DFT results

Compound	Symmetry	Theory	DOS within ~0.4 eV of E$_{F}$ [states/eV per atom]
Ba2Mg3Si4	P-1	hybrid DFT (HSE06)	0.210